Calculated properties

1. Ga$_2$Pd$_8$Te in Immm: r²SCAN ε$_1$ at 633 nm -6.1, imaginary part of the dielectric constant at a wavelength of 633 nm 22